LDA gives Al2PAs (P-4m2) a calculated Eg (direct) of 1.385 eV.

PBEsol gives trigonal Al₂InSb₃ (#156) a c33 of 94.86 GPa, a c44 of 22.90 GPa, a Poisson's ratio (Hill) of 0.279, a hardness (Vickers, empirical estimate) of 3.916 GPa, a longitudinal sound velocity vl (polycrystalline) of 4.213 km/s and a polycrystalline transverse sound velocity of 2.333 km/s.